| Formula | Symmetry | Functional | Volume per atom [Å³/atom] |
|---|---|---|---|
| TaHf3S2TeSe5 | Pm, monoclinic | r2SCAN+D3(BJ) | 24.6 |
| CoNi | P2/m, monoclinic | r2SCAN meta-GGA | 10.6 |
| MnCuSrSe3 | P2_1/m, monoclinic | SevenNet-l3i5 (machine-learned potential) | 22.8 |
| CuLaCa2 | P4mm, tetragonal | DFT (PBEsol) | 30.5 |
| Al2NiSr | Cmcm, orthorhombic | PET-OMat-S (machine-learned potential) | 20.8 |
| TaW2 | P63/mmc | r2SCAN-L | 17.5 |
| Ca3Sr4 | I4/mmm, tetragonal | r2SCAN meta-GGA | 50.4 |
| BiIn2Se | C2/m, monoclinic | DFT-LDA | 26.5 |